Simulation summary

Calculations on tetragonal Ti₂V₂In [I4/mmm, no. 139] with r²SCAN yield an atomic volume of 16.8 A^3/atom.
Calculations on monoclinic K₂AcPuS₄ [P2/m, no. 10] with r²SCAN+rVV10 shifted to the HSE06 gap yield a n(589 nm) nearly ⊥ ab of 2.03, a refractive index for 589 nm light polarised at an angle of 3° to the a-axis of 2.19 and a refractive index along the b axis at 589 nm of 2.23.
With r²SCAN, we obtain for orthorhombic Y₃PdSe₂ [Fddd, no. 70] an Y 4d PDOS per atom integrated over occupied states of 2.0, a DOS-weighted average of E − EF over occupied Y 4d states of -2.91 eV, a Pd 4d PDOS per atom integrated over occupied states of 9.2, a DOS-weighted average of E − EF over occupied Pd 4d states of -3.62 eV, a Se 4p PDOS per atom integrated over occupied states of 4.7 and a DOS-weighted average of E − EF over occupied Se 4p states of -4.64 eV.
With r²SCAN, we obtain for tetragonal Sr₂Rh₃AgSb₄ [P4̄m2, no. 115] a Rh 4d PDOS per atom integrated over occupied states of 8.6, a DOS-weighted average of E − EF over occupied Rh 4d states of -2.39 eV, an Ag 4d PDOS per atom integrated over occupied states of 9.8, a DOS-weighted average of E − EF over occupied Ag 4d states of -5.41 eV, a Sb 5s PDOS per atom integrated over occupied states of 1.6 and a DOS-weighted average of E − EF over occupied Sb 5s states of -9.92 eV.
With r²SCAN shifted to the HSE06 gap, we obtain for Ce2PuN4 [Pbam] a long-wavelength refractive index of 3.77, a high-frequency dielectric constant of 14.2, a 589 nm refractive index of 3.08, a long-wavelength birefringence of 0.135, a birefringence at 589 nm of 0.409 and a direct-transition absorption onset at α = 1 × 10⁴ cm⁻¹ of 1.05 eV.
With r²SCAN+rVV10, we obtain for orthorhombic AgSbO(SeO₃)₂ [Cmcm, no. 63] a valence-band density-of-states effective mass of 4.0 m_0, a valence-band effective DOS at 300 K of 2e+20 cm^-3 and an energy separation between the two highest valence bands of 0.02 eV.
Calculations on hexagonal BaSrReN₃ [P6₃/mmc, no. 194] with r²SCAN yield a Vzz(N) of 6.93 ×10²¹ V/m², a (Vxx − Vyy)/Vzz at the N site of 0.49, a modulus of the nitrogen nuclear quadrupole coupling e²Qq/h of 3.43 MHz and a highest N NQR frequency of 2.99 MHz.
Calculations on orthorhombic Rh₅AuZn₆ [Immm, no. 71] with r²SCAN yield a mean Bader basin volume V_Bader of Rh of 16.3 Å³, a mean Bader basin volume V_Bader of Au of 18.3 Å³ and a mean Bader basin volume V_Bader of Zn of 10.5 Å³.
With r²SCAN, we obtain for tetragonal Y₂Cu₂O₂SeS [P4mm, no. 99] a modulus of the sulfur nuclear quadrupole coupling e²Qq/h of 3.25 MHz and a highest S NQR frequency of 1.62 MHz.
With r²SCAN, we obtain for tetragonal Y₂NbRu₅B₂ [P4/mbm, no. 127] (remark: metallic, and in good metals electrons carry most of the heat) a K/μ of 2.06, a vl of 6.18 km s⁻¹, a transverse wave speed cT of 3.36 km s⁻¹, a mean sound velocity vm of 3.74 km s⁻¹, a θ_Debye of 458 K and a minimum lattice contribution to the thermal conductivity of 1.2 W/m·K.
With r²SCAN+rVV10, we obtain for orthorhombic CsKPdBr₄ [Pmmm, no. 47] a mean Bader basin volume V_Bader of Cs of 37.0 Å³, a mean Bader basin volume V_Bader of K of 21.7 Å³, a mean Bader basin volume V_Bader of Pd of 24.0 Å³ and a mean Bader basin volume V_Bader of Br of 38.1 Å³.
Calculations on cubic Pd₄InSn₁₂ [Im3̄, no. 204] with r²SCAN yield a plasma frequency of 3.30 eV, an rms electron group velocity at EF of 5.15 ×10⁵ m/s and a ρλ of 25.3 ×10⁻¹⁶ Ω m².
Calculations on monoclinic Zn₃AsAt₃ [Pm, no. 6] with r²SCAN+rVV10 yield a Zn 3d PDOS per atom integrated over occupied states of 10, a DOS-weighted average of E − E_VBM over occupied Zn 3d states of -6.68 eV, an As 4s PDOS per atom integrated over occupied states of 1.8, a DOS-weighted average of E − E_VBM over occupied As 4s states of -10.36 eV, an As 4p PDOS per atom integrated over occupied states of 4.6 and a DOS-weighted average of E − E_VBM over occupied As 4p states of -1.91 eV.
Calculations on SrAuGa [Imm2] with r²SCAN yield a PDOS(EF) of strontium 4d orbitals per eV per atom of Sr of 0.43, a PDOS(EF) of gold 5d orbitals per eV per atom of Au of 0.080, a PDOS(EF) of gallium 4s orbitals per eV per atom of Ga of 0.041 and a PDOS(EF) of gallium 4p orbitals per eV per atom of Ga of 0.80.
Calculations on Zr2Al5Si [Pbam] with r²SCAN yield a mean Bader basin volume V_Bader of Zr of 15.8 Å³, a mean Bader basin volume V_Bader of Al of 16.2 Å³ and a mean Bader basin volume V_Bader of Si of 21.9 Å³.
Calculations on Co2HfIn [P4/mmm] with r²SCAN with spin–orbit coupling yield a magnetic anisotropy constant K of -1.10 MJ/m³ and a magnetocrystalline anisotropy energy of -0.22 meV per magnetic atom.
With r²SCAN, we obtain for tetragonal MgIrNbO₆ [P4₂nm, no. 102] a modulus of the niobium nuclear quadrupole coupling e²Qq/h of 54.3 MHz and a highest Nb NQR frequency of 8.85 MHz.
Calculations on tetragonal Pd₁₄AgSn [P4/mmm, no. 123] with r²SCAN yield a reflectance at a wavelength of 450 nm of 61 %, a reflectance at a wavelength of 550 nm of 65 %, a reflectance at a wavelength of 633 nm of 69 % and a reflectance at a wavelength of 650 nm of 70 %.
With r²SCAN with spin–orbit coupling, we obtain for orthorhombic K₂MnTiS₄ [Fddd, no. 70] an orbital contribution to the Mn magnetic moment with spins oriented along the a axis of 0.000 μ_B, an orbital contribution to the Ti magnetic moment with spins oriented along the a axis of -0.005 μ_B, a m_orb(Mn) for M ∥ b of 0.002 μ_B and a m_orb(Ti) for M ∥ b of 0.000 μ_B.
Calculations on rhombohedral La₂MgZn₁₆ [R3m, no. 160] with r²SCAN yield a PDOS(EF) of lanthanum 5d orbitals per eV per atom of La of 0.65, a PDOS(EF) of lanthanum 4f orbitals per eV per atom of La of 0.078 and a PDOS(EF) of zinc 3d orbitals per eV per atom of Zn of 0.005.
With r²SCAN+rVV10, we obtain for trigonal AsTeAt [P3m1, no. 156] a me* in the ab plane of 0.21 m_0 and a me*[001] of 0.39 m_0.
With r²SCAN shifted to the HSE06 gap, we obtain for monoclinic Y₂HfO₅ [P2₁/c, no. 14] a long-wavelength refractive index of 1.98, a high-frequency dielectric constant of 3.91, a 589 nm refractive index of 2.01, a long-wavelength birefringence of 0.031, a birefringence at 589 nm of 0.033 and an Abbe number Vd of 46.
Calculations on orthorhombic Zr₂Cu₅Zn₅ [Pmmm, no. 47] with r²SCAN yield a colour parameter L* of 79, an a* of 6, a b* of 10 and a metric chroma C*ab of 11.
Calculations on C13H9CoNO5 [Imma] with r²SCAN+rVV10 yield an energy above hull (E_hull) of 253 meV atom⁻¹, a crystal binding energy relative to isolated atoms of 5.31 eV per atom and a density of 1.71 g cm⁻³.
With r²SCAN, we obtain for orthorhombic ScPd₈Te₂ [Immm, no. 71] an imaginary part of the interband dielectric function at 3 eV of 13 and an imaginary part of the interband dielectric function at 5 eV of 7.3.
With r²SCAN, we obtain for tetragonal ZrNbGe₂Sb₂ [P4mm, no. 99] a mean Bader basin volume V_Bader of Zr of 14.7 Å³, a mean Bader basin volume V_Bader of Nb of 15.5 Å³, a mean Bader basin volume V_Bader of Ge of 19.3 Å³ and a mean Bader basin volume V_Bader of Sb of 26.1 Å³.
With r²SCAN+rVV10, we obtain for tetragonal Rb₂CdGeTe₄ [I4̄2m, no. 121] an energy above hull (E_hull) of 0.0 meV atom⁻¹, a crystal binding energy relative to isolated atoms of 2.87 eV per atom, a density of 5.17 g cm⁻³ and a formation energy with SOC of -0.731 eV per atom.
Calculations on orthorhombic Na₂Li₃CoO₄ [Pnnm, no. 58] with r²SCAN+U yield an elastic constant C11 of 140 GPa, an elastic constant C12 of 30.8 GPa, an elastic constant C13 of 55.1 GPa, an elastic constant C22 of 129 GPa, an elastic constant C23 of 49.0 GPa and an elastic constant C33 of 159 GPa.
With r²SCAN, we obtain for orthorhombic Rh₂SiAs [Pmn2₁, no. 31] a colour parameter L* of 75, an a* of -2, a b* of 2 and a metric chroma C*ab of 3.
With r²SCAN, we obtain for monoclinic Ir₂GeSi [P2₁/m, no. 11] a density of states at the Fermi energy of 0.51 per eV per atom.
With r²SCAN, we obtain for monoclinic Pd₆SbAs₂ [C2/m, no. 12] a 400–700 nm absorption cross section per volume of a sphere in water in the small-particle limit of 18 μm²/μm³ and a 700–1350 nm absorption cross section per volume of a sphere in water in the small-particle limit of 4.3 μm²/μm³.
With r²SCAN, we obtain for tetragonal La₂ScRh₄Sn₃ [P4̄m2, no. 115] an atomic volume of 21.8 A^3/atom.